Computed values

InAl5P3Sb3 in P3m1
functional: HSE
calculated energy gap: 0.29 eV

LiBa2CuP2 in P-6m2
functional: HSE
a: 4.349 angstrom
lattice constant c: 8.881 angstrom
mass per unit volume: 4.648 g/cm3
mean NN distance: 2.791 angstrom

Cd4GeSiO8 in P2/m, +0.8% biaxial strain in the (010) plane
functional: GLLB-SC
me*: 0.23 m0

ZrSnS2Te2 in P-3m1
functional: BEEF-vdW
incompressibility: 18 GPa